Calculated properties

Within LDA, a neutral vacancy on the Zn sublattice (site 1 of 8) in ordered ZnS0.375Te0.625 [Pm, #6] (32-atom supercell, elemental reference states) (remark: doubtful: it includes the strain energy of another functional's geometry) is found to have a formation energy of 2.25 eV.

A neutral Ni vacancy (site 2 of 3) in Ca2Ni3P4 [P-4m2] (36-atom cell, from the pure elements) was studied in PET-OMat-S (machine-learned potential), where its formation energy equals 1.19 eV.

Neutral antisite Ge on the Sn sublattice in Ge1 Hf1 O8 Sn2 [Immm, #71] (24-atom supercell, elemental reference states) was studied in r2SCAN, where its formation energy equals 0.64 eV.

Neutral antisite Cr on the Y sublattice in C1 Cr2 Si2 Y2 [C2/m, #12] (28-atom supercell, elemental reference states) was studied in r2SCAN (remark: doubtful: the cells may be in different spin or electronic states, so their differences needn't come from the stated change), where its formation energy equals 2.15 eV.

A neutral Sb vacancy in half-Heusler NiMnSb [F-43m] (24-atom cell, from the pure elements) was studied in r2SCAN, where its formation energy equals 4.09 eV.

A neutral vacancy on the Ru sublattice (next to 2 Co, 2 Nb, 4 Ru and 6 Ti) in Co1 Nb1 Ru3 Ti3 [Amm2, #38] (32-atom supercell, elemental reference states) was studied in r2SCAN, where its formation energy equals 2.63 eV.

A neutral H interstitial defect in B3 Ca4 Li1 N6 [Im-3m, #229] (28-atom supercell, elemental reference states) was studied in r2SCAN+D3(BJ) (remark: doubtful: it includes the strain energy of another functional's geometry), where its formation energy equals 1.82 eV.

Within PET-OMAD-S (machine-learned potential), a neutral vacancy on the In sublattice in Ba3 Ga2 In3 [P6_3/mmc, #194] (32-atom supercell, elemental reference states) is found to have a formation energy of 1.48 eV.

The neutral As self-interstitial in As3 Cs1 Mg2 Zn2 [Pmmm, #47] (32-atom supercell, elemental reference states) was studied in PBEsol, where its formation energy equals 1.57 eV.

A neutral vacancy on the Mo sublattice (site 7 of 8) in Mo8 Ta3 W1 [P1, #1] (24-atom supercell, elemental reference states) was studied in PBEsol, where its formation energy equals 3.93 eV.

A neutral vacancy on the Fe sublattice in Au1 Fe2 Hf5 [I4/mcm, #140] (32-atom supercell, elemental reference states) was studied in r2SCAN+rVV10 (remark: doubtful: it includes the strain energy of another functional's geometry), where its formation energy equals 1.33 eV.

A neutral vacancy on the Na sublattice in As1 Ga1 Na1 [C2/m, #12] (36-atom supercell, elemental reference states) was studied in r2SCAN, where its formation energy equals 1.45 eV.

Within PBEsol, a neutral O vacancy (next to 2 Zr) in Ba3Zr2TiO9 [P-3m1] (30-atom cell, from the pure elements) (remark: doubtful) is found to have a formation energy of 6.30 eV.

A neutral H interstitial defect in Ir1 Pt1 Sc2 [Cmmm, #65] (32-atom supercell, elemental reference states) was studied in HSE06 (remark: doubtful: it includes the strain energy of another functional's geometry), where its formation energy equals -0.04 eV.

A neutral Pt vacancy (next to 12 Pt) in Pt3Cu [C2/m] (36-atom cell, Pt-rich) was studied in PET-MAD-S 1.6 (machine-learned potential), where its formation energy equals 0.92 eV.

Within PET-OMat-S (machine-learned potential), a neutral vacancy on the Al sublattice (site 4 of 4) in Al4 In2 P1 Sb5 [P1, #1] (24-atom supercell, elemental reference states) is found to have a formation energy of 2.81 eV.

A neutral vacancy on the Al sublattice (next to 6 Al and 6 Nb) in Al1 C2 Mo1 Nb2 [P3m1, #156] (48-atom supercell, elemental reference states) was studied in PBEsol (remark: doubtful), where its formation energy equals 2.80 eV.

Within PBEsol, neutral antisite Bi on the Pt sublattice in Bi1 Pt2 Sn1 [P-6m2, #187] (32-atom supercell, elemental reference states) is found to have a formation energy of 2.53 eV.

A neutral vacancy on the Y sublattice (site 1 of 2) in N2 Sc1 Y1 [C2/m, #12] (32-atom supercell, elemental reference states) was studied in HSE06 (remark: doubtful: it includes the strain energy of another functional's geometry), where its formation energy equals 10.67 eV.

A neutral vacancy on the Ga sublattice (next to 4 P) in Al2 Ga2 N1 P3 [P1, #1] (32-atom supercell, elemental reference states) was studied in WC (remark: doubtful: it includes the strain energy of another functional's geometry), where its formation energy equals 3.46 eV.

Within r2SCAN, a neutral H interstitial defect in ordered CaCuAs0.5Sb0.5 [P-6m2, #187] (24-atom supercell, elemental reference states) is found to have a formation energy of 0.33 eV.

A neutral Zn vacancy (site 1 of 2) in Hf4CuZn3 [P4/mmm] (32-atom cell, from the pure elements) was studied in r2SCAN+SOC (remark: doubtful: it includes the strain energy of another functional's geometry), where its formation energy equals 1.94 eV.

A neutral Ru-on-Al antisite (4-fold site) in RuPtAl4 [R-3m] (24-atom cell, from the pure elements) was studied in MS2 (remark: doubtful: it includes the strain energy of another functional's geometry), where its formation energy equals 2.12 eV.

A neutral vacancy on the In sublattice (site 4 of 4) in As1 In6 N1 P4 [R3, #146] (24-atom supercell, elemental reference states) was studied in N12 (remark: doubtful: it includes the strain energy of another functional's geometry), where its formation energy equals 4.54 eV.